Crystal  Case  Method  Calculated lowest direct bandgap [eV]  expt.
21R-silicon carbide  biaxially strained by -1.6% in the (0001) plane  GFN1-xTB (tight binding)  2.956  unstrained SiC (cubic, F-43m): smallest direct gap 6.0 eV (300 K)